DFT results

A Zn atom (bonded to 4 O; 3.99 Å from the defect) at an O vacancy (charge +2; the missing O was bonded to 1 Ga and 2 Zn; nearest metals Zn at 2.0 Å, Zn at 2.0 Å, Ga at 2.6 Å, Ga at 2.9 Å and In at 3.7 Å) in amorphous InGaZnO4 (a-InGaZnO4) was studied in r2SCAN (remark: such values missed their lab check; a learned potential made the glass; includes a lasting rearrangement of the glass), where its ⁶⁷Zn NQCC (C_Q) equals -16.5 MHz and its EFG tensor asymmetry equals 0.89.